First-principles data

[DFT-PBE] kesterite SnNiCu2Se4, point defect Bi_Sn, substitution level 1/4: electronic DOS in a window of about ±0.4 eV centered on the Fermi energy = 0.618 states/eV per atom